Computed values

formula; system; method; remark; final-state energy relative to the isolated neutral site and gas-phase H2O [eV]
missing oxygen atom near the interface of o-HfO2(100) on a-SiO2; 5.0 Å into the amorphous SiO2 from interface 1, total charge 0, reaction: Si-Si + H2O → Si-OH + H-Si; RPBE; "one path at one site in one model; may include a change elsewhere in the stack; the products have a lower arrangement; not checked against measurements"; -0.92